Crystal	Method	Remark	Dissociation energy at 0 K [eV]
gas-phase dissociation RhCp(CO)(PH3)⁺ → Rh(CO)(PH3) + Cp⁺	ωB97M-V//ωB97X-D3(BJ)	not checked against measurements	5.07